Computed values

1. Ba2 Hf1 Mg1 Se5(010) surface (No. 36), terminated by half a layer of Se over Mg, from the bulk band edges: HSE06 hybrid DFT electron affinity 4.88 eV
2. In2 O5 P1(01-1) surface (No. 2), terminated by O over O, from the bulk band edges: r2SCAN meta-GGA electron affinity 4.15 eV